DFT results

## H/Ge(110) (H-capped everywhere but the reacting site), band of the Ge-H stretch of GeH bonded to three Ge (3 modes per cell) at the reacting site after the step Si2H6(g) → Si2H5* + H* (at two bonded surface atoms (bare Ge and bare Ge)), in-plane cell area of 1.4 nm²
r2SCAN+rVV10 results
remark: the product may have lower forms
mean internuclear distance r of the bonds taking part in the stretch: 1.543 Å
interatomic force constant along the bond axis, from the Cartesian Hessian: 14.7 eV/Å²

## silicon–oxygen bond rupture by F⁻ in water for the Si(OH)<sub>3</sub>–OAl(OH)<sub>2</sub>(H<sub>2</sub>O) cluster representing aluminum silicate, associative pathway, 3 additional explicit waters, etchant concentration 1 mol/L
ωB97M-V/SMD//B3LYP-D4 results
remark: this method missed its lab check; the metal has fewer neighbors than in many solids, so may react far more easily than its film; the metal may hold too few waters; forms with a further bridge, which can be much lower, were left out
activation free energy at 25 °C (largest rise from the reactants or any earlier minimum): 63.9 kJ/mol
log10 of the Eyring rate constant per bond (s⁻¹) at 25 °C and 1 M etchant: 1.6

## H penetration into Rh(110), H at 1.6 at./nm², from its strongest binding site up to 2.15 Å under the surface to its strongest 2.15 to 4.3 Å under it, uncorrected for tunneling
r2SCAN+rVV10 + harmonic transition-state theory on rescaled rev-vdW-DF2 geometries and vibrations results
log₁₀ rate constant (s⁻¹) at 200 °C: 7.7
log₁₀ rate constant (s⁻¹) at 300 °C: 8.6
log₁₀ rate constant (s⁻¹) at 400 °C: 9.3

## interstitial F in a TiN(001)/m-HfO<sub>2</sub>(010)/TiN(001) stack, interface 1, 2.3 Å on the electrode side, density per area 9.4×10¹³ cm⁻²
LAK results
remark: one site in one model; the defect moves or rebonds away from this site; only its sign was checked against measurements
electron barrier shift (positive for an increase in effective work function): -0.01 eV

## the gas-phase reaction Nb(NEt2)5 → NbH(NEt2)4 + EtN=CHMe
transition-state theory on r2SCAN-D4//PBE0-D3(BJ) results
remark: not checked against measurements
log10(k∞/s⁻¹) at 200 °C: -2.1
log10(k∞/s⁻¹) at 300 °C: 0.6
log10(k∞/s⁻¹) at 400 °C: 2.5

## bare Cu<sub>2</sub>O(111) surface, reaction Cu* + HCOOH(g) → Cu(HCOO)* + H* (on O) at a top Cu atom (originally bonded to 1 O), surface area of 1.24 nm² per cell
HSE06-D3(BJ)//r2SCAN+rVV10 results
remark: not checked against measurements
reaction energy ΔE for taking up the ligand: -1.69 eV

## H interstitial near the amorphous Al<sub>2</sub>O<sub>3</sub>/amorphous InGa<sub>3</sub>Zn<sub>2</sub>O<sub>8</sub> interface, amorphous InGa<sub>3</sub>Zn<sub>2</sub>O<sub>8</sub> layer, 0.6 Å away from interface 1, bonded to 1 oxygen when the charge is +1 and to 1 zinc when it is -1
TASK results
remark: one site in one model; one charge is only metastable; the same calculation in HSE06 missed its lab check
E<sub>t</sub> − E<sub>v</sub> (+1/0), a-InGa<sub>3</sub>Zn<sub>2</sub>O<sub>8</sub>: 4.44 eV

## N_i at the (113) twin in C54 TiSi<sub>2</sub>, most stable site, one solute atom per 0.72 nm², with a the shortest axis and c the longest
r2SCAN results
r<sub>min</sub>(N–Si) measured from the solute: 1.82 Å
r<sub>min</sub>(N–Ti) measured from the solute: 1.99 Å
atoms-in-molecules (AIM) charge of the N solute atom: -2.06 e
Voronoi volume of the N solute: 9.6 Å^3

## InGaZnO<sub>4</sub>:H (R3m) at a doping concentration of 7.7×10²⁰ cm⁻³ (1.56% of O replaced), crystal with Ga and Zn in separate layers, periodic array of neutral dopants, site beside 1 Ga and 3 Zn, at the undoped r2SCAN lattice, no spin-orbit coupling
r2SCAN results
remark: not checked against measurements
Ω<sub>cell</sub> × rms electron–dopant matrix element M<sub>kk</sub>′ for k and k′ 0.60 Å⁻¹ apart at 1.09 eV from the band edge: 120 eV Å³

## CH<sub>2</sub>NC(CH<sub>3</sub>)NC(ads) on Co(0001)
rev-vdW-DF2 results
remark: this method missed its lab check
formation energy (gas-phase references: CH<sub>4</sub>, NH<sub>3</sub>, H<sub>2</sub>): 4.86 eV

## Zr-substituted ZnO (P63mc, Zn-site dopant fraction 6.25%, dopant concentration 2.6×10²¹ cm⁻³), periodic dopants in charge state q = 0, undoped lattice parameters from r2SCAN, w/o SOC
r2SCAN results
remark: not checked against measurements
Ω<sub>cell</sub> × rms electron–dopant matrix element M<sub>kk</sub>′ for k and k′ 0.60 Å⁻¹ apart at 1.05 eV from the band edge: 16 eV Å³

## the gas-phase dissociative electron attachment e⁻ + Si(OH)2(OMe)2 → Si(OH)(OMe)2 + OH⁻
ωB97M-V//ωB97X-D3(BJ) results
remark: not checked against measurements
thermochemical reaction threshold ΔE(0 K): 4.22 eV

## a-SiO<sub>2</sub> (4.1 OH/nm²), band of the symmetric C-H stretch of CH3 bonded to N (3 modes per cell) at the reacting site before the step O-H* + O-Hf(NEtMe)3* → (O)2Hf(NEtMe)2* + HNEtMe (earlier: Hf(NEtMe)4 binds at O-H and loses NEtMe as HNEtMe), in-plane cell area of 1.5 nm²
r2SCAN+rVV10 results
remark: such values missed their lab check in r2SCAN+rVV10; one small patch, and a learned potential made the glass
lowest harmonic frequency in the band: 2942 cm-1
harmonic wave number of the uppermost mode in the band: 2955 cm-1

## the gas-phase abstraction GeH4 + OH → GeH3 + H2O
r2SCAN-D4//ωB97X-D3(BJ) results
ΔH<sub>r</sub>(T = 298 K): -131.8 kJ/mol

## InGaZnO4 in P2/m, Al on Zn's site next to interstitial O, Ga and Zn ordered in rows, charge 0, spin 1/2, about C1 symmetry, nucleus: O with 1 Al at 1.82 Å, 1 Ga at 1.82 Å, 1 O at 2.05 Å and 1 Zn at 2.24 Å, part of the defect, 2.05 Å from the atom with the most spin
HSE06 results
remark: this charge is never the stable one
principal component of A(¹⁷O) with the smallest absolute value: -11.9 MHz
intermediate-magnitude principal value of the ¹⁷O hyperfine tensor: -12.5 MHz
principal component of A(¹⁷O) with the largest absolute value: -225 MHz
core spin-polarisation contribution to A<sub>iso</sub>(¹⁷O): 60.7 MHz

## H atom elimination from ScH<sub>2</sub> upon gas-phase electron capture to leave the ScH⁻ anion
PBE0-D3(BJ)//ωB97X-D3(BJ) results
remark: not checked against measurements
thermochemical reaction threshold ΔE(0 K): 1.99 eV

## tetragonal rutile SnO<sub>2</sub>, In–vacancy complex (In<sub>Sn</sub>–V<sub>O</sub>), q = +1
r2SCAN results
remark: such values missed their lab check, which had only other elements
ΔE<sub>B</sub>(Sn 3d) w.r.t. perfect bulk (initial-state approx., 1 atom, 2.7 Å from defect center): 0.84 eV
ΔE<sub>B</sub>(Sn 3d) w.r.t. perfect bulk (initial-state approx., 1 atom, 3.2 Å from defect center): 0.88 eV
ΔE<sub>B</sub>(Sn 3d) w.r.t. perfect bulk (initial-state approx., 1 atom, 4.0 Å from defect center): -0.02 eV

## TiO<sub>2</sub> in the rutile structure, (100) film strained 50% of the way to the lattice of RuO2, space group Pnn2, the ideal rutile cell's axes
PBEsol results
remark: the same calculation in PBEsol on the r2SCAN+rVV10 structure missed its lab check
high-frequency dielectric constant along a: 7.42
high-frequency relative permittivity ε<sub>∞</sub> in the b direction: 7.33
electronic (ion-clamped) permittivity along c: 8.26

## gas-phase reaction CoCp(C2H4)(CO) → CoCp(CO) + C2H4
a collision-limit estimate on ωB97M(2)//PBE0-D3(BJ) results
remark: not checked against measurements; far from the other functionals
common logarithm of an upper bound on the high-pressure-limit rate constant in s⁻¹ at 200 °C: -8.5
common logarithm of an upper bound on the high-pressure-limit rate constant in s⁻¹ at 300 °C: -3.7
common logarithm of an upper bound on the high-pressure-limit rate constant in s⁻¹ at 400 °C: -0.3

## gaseous Ta(NtBu)Br, name: bromo(tert-butylimido)tantalum
ωB97X-D3(BJ) results
remark: a ground state's spin is unsure
Hirshfeld partial charge on tantalum: 0.38 e
net charge on the tert-butylimido ligand from Hirshfeld population analysis: -0.21 e
Hirshfeld partial charge on bromine: -0.17 e

## cyclo[CH(SiI)CHCHCHCH]* → Cp* + SiI* (* = adsorbed) on Si-terminated tetragonal MoSi<sub>2</sub>(112)
harmonic transition-state theory on rev-vdW-DF2 results
remark: this method missed its lab check on barriers; the surface itself rearranges; a lower minimum than the products' lies just after the saddle
base-10 logarithm of the per-site reverse rate constant in s⁻¹ at 300 °C and unit coverages: 9.7

## alpha-Al2O3 in R-3c, vacancy of Al, charge 0, spin 3/2, about C3 symmetry, nucleus: O with 4 Al at 1.86 to 2.08 Å, 2.29 Å from the atom with the most spin, mean of 3 alike
HSE06 results
remark: the ground state is unsure
principal component of A(¹⁷O) with the smallest absolute value: -3.05 MHz
intermediate-magnitude principal value of the ¹⁷O hyperfine tensor: -3.11 MHz
principal component of A(¹⁷O) with the largest absolute value: -27.8 MHz
core spin-polarisation contribution to A<sub>iso</sub>(¹⁷O): 6.73 MHz

## pristine Cu(111), reaction Hf(NMe2)4 → Hf(NMe2)3* + NMe2* (Hf(NMe2)4 = tetrakis(dimethylamido)hafnium) at a full inhibitor layer of diethyl sulfide (bound by Et2S → C4H9S* + ½ H2; 2.7 per nm²), 1.48 nm² supercell, gas pressure 10 Pa
transition-state theory on optB88-vdW//r2SCAN+rVV10 results
remark: not checked against measurements; a product has no bond to the surface, and might desorb; from a constrained structure, not a true saddle; the inhibitors move aside, over an unknown barrier; the product can fall back, so it assumes a further step that takes 1 s; with estimated vibrations
log10 of the site-normalized net reaction rate in s⁻¹ at 150 °C, with competing channels neglected: -20.8
log10 of the site-normalized net reaction rate in s⁻¹ at 250 °C, with competing channels neglected: -20.4
log10 of the site-normalized net reaction rate in s⁻¹ at 350 °C, with competing channels neglected: -20.1

## bond cleavage in Ta(NH<sub>3</sub>)Br<sub>2</sub>* yielding Ta(NH<sub>2</sub>)Br<sub>2</sub>* + H* on ε-TaN(10-11) terminated by N atoms
optB88-vdW//rev-vdW-DF2 results
remark: this method puts whole depositions too far uphill
reaction energy E<sub>rxn</sub>, non-interacting separate adsorbates: -1.37 eV